the aqueous equilibrium [Cr(C4H5O6)(H2O)4]²⁺ ⇌ [Cr(C4H4O6)(H2O)4]⁺ + H⁺, ligand, in any protonation state: L-tartrate / ωB97M-V/SMD//B3LYP-D4 with 12 explicit outer waters (remark: this method missed its lab check; the method's mean absolute error on like measurements is 1.6 log units) / −log₁₀ Ka (T = 25 °C) 1.1 / standard Gibbs free energy change for the reaction at 25 °C 6.2 kJ mol⁻¹
single Mg atom adsorbed at an A-type, square-microfaceted step of Al(111) / RPBE (remark: the same calculation in r2SCAN+rVV10 missed its lab check on metal adatoms) / E_ads(step foot) relative to the gas-phase atom (negative = exothermic) -1.389 eV
H2O* → OH* + H* on Rh(211) precovered with 2.8 CH2CHCH2/nm², supercell area of 1.07 nm² / harmonic transition-state theory on optB88-vdW//rev-vdW-DF2 (remark: the same calculation in rev-vdW-DF2 missed its lab check on clean surfaces' barriers; any barrier to entering the layer is left out) / log10 of the probability of reaction per impinging gas molecule at 300 °C, provided the layer does not block it -4.0
Si2N2O [Cmc21], B on Si's site next to N on O's site, charge -1, spin 1/2, about C1 symmetry, nucleus: Si with 1 O at 1.63 Å and 3 N at 1.70 to 1.75 Å, 3.93 Å from the atom with the most spin / PBEsol on HSE06 geometries (remark: the isotropic part lacks core polarization) / isotropic ²⁹Si hyperfine parameter A_iso -8.48 MHz / silicon-29 dipolar hyperfine coupling constant (A∥ − A_iso)/2 -1.03 MHz
In-Ga-O in the amorphous phase (In:Ga at. ratio 1:5), O atom (bonded to 3 Ga; 2.79 Å from the defect) at interstitial H (charge -1; as a hydroxyl; nearest metals Ga at 2.4 Å, Ga at 2.5 Å, In at 2.6 Å, Ga at 3.0 Å and Ga at 3.1 Å) / r2SCAN (remark: not checked against measurements; a learned potential made the glass; metals trap two of the electrons, and in HSE06 such forms are almost never as stable as charge +1; without the cell's charged background, about 0.2 eV higher per unit of positive charge; with the core hole its sign may differ) / O 1s XPS binding energy shift (initial-state approximation) referenced to the mean of all O sites in the defect-free film 0.15 eV / O 1s binding energy shift in the initial-state approximation, relative to the same atom without the defect -0.47 eV
AlH3* → AlH2* + H* on Al/Cu-terminated θ-CuAl2(101) / r2SCAN+rVV10//rev-vdW-DF2 (remark: the same calculation in rev-vdW-DF2 missed its lab check) / ETS − EIS, with the adsorbed reactant as initial state 0.14 eV / transition-state energy relative to the gas-phase reactant -1.68 eV
HfZrO4 [Cmmm], Ce on Hf's site / r2SCAN with HSE06 band edges (remark: not checked against measurements) / upper limit of the stable charge-state range 0.00 e / lower limit of the stable charge states -1 e
amorphous Ga-Zn oxide (Ga:Zn = 5:1), O atom (bonded to 3 Ga; 2.35 Å from the defect) at interstitial H (charge -1; as a hydroxyl; nearest metals Ga at 2.4 Å, Ga at 2.5 Å, Ga at 2.6 Å, Ga at 3.1 Å and Ga at 3.2 Å) / r2SCAN (remark: such values missed their lab check; a learned potential made the glass; metals trap two of the electrons; includes a lasting rearrangement of the glass) / nuclear quadrupole coupling constant C_Q of ¹⁷O 5.85 MHz / EFG tensor asymmetry 0.39
parallel bilayer of CdI2-type ZnBr2 on ZrS2 sliding from AbC AbC to AbC BcA stacking, anion positions in capital letters, lowest plane first, strained to remove the lattice mismatch / r2SCAN+rVV10 (remark: not checked against measurements) / barrier to interlayer sliding from the AbC AbC stacking order 16.26 meV per unit cell / area-normalised sliding barrier from the AbC AbC stacking 1.376 meV/Å^2 / sliding energy barrier from AbC BcA stacking 7.12 meV per unit cell
4H-SiC [P63mc], P on C's site next to interstitial C, on the hexagonal site of C, net spin 0 μB at charge +1 and 1 μB at charge 0 / DD-r2SCAN (remark: may be a broken-symmetry spin state; it has rearranged away from the named sites; such values missed their lab check) / vertical photoluminescence energy for electron capture at charge +1 0.52 eV / vertical optical ionization energy, electron to the conduction band, initial charge state 0 2.48 eV / vertical photoluminescence energy for hole capture at charge 0 1.03 eV / Franck-Condon photoionization energy for hole release from charge +1 2.98 eV
initially unpassivated silver (111) surface with oxygen adsorbed to an areal density of 1.2 atoms/nm², 0.86 nm² supercell / r2SCAN+rVV10 (remark: from a provisional projection) / avg. ICOHP (Ag–Ag back bonds, intact), before modification, surface Ag binding 1 added O -0.62 eV / back-bond strength as mean ICOHP after modification, intact Ag–Ag bonds of surface Ag bonded to 1 added O -0.54 eV
amorphous In-Ga-Zn-O (In:Ga:Zn = 3:2:1), O atom (bonded to 1 In, 1 Ga and 1 Zn at 1.85 to 2.08 Å), defect-free, melt-quenched sample 7 / LAK on r2SCAN geometries (remark: such values missed their lab check; a learned potential made the glass) / nuclear quadrupole coupling constant C_Q of ¹⁷O 5.43 MHz